Simulation summary

[PET-MAD-S 1.6 (machine-learned potential)] AlGa3In2Sb6 (Pmm2): θ_D^el = 229.2 K